Simulation summary

formula  case  theory  remark  mean internuclear distance r of the bonds taking part in the stretch [Å]  Cartesian spring constant between the bonded atoms along the internuclear axis [eV/Å²]  band composition (share of the assigned motion) [%]
amorphous SiO2 with 4.1 OH/nm²  band of the Ru-C stretch of CH bonded to two C and Ru (the lower in wavenumber of 2 such; one mode per cell) at the reacting site before the step O-H* + O-Ru(EtCp)* → (O)2Ru* + EtCpH (earlier: Ru(EtCp)(dmpd) binds at O-H and loses dmpd as Hdmpd; dmpd = 2,4-dimethylpentadienyl), 1.5 nm² cell  r²SCAN+rVV10  one small patch, and a learned potential made the glass  2.117  8.7  56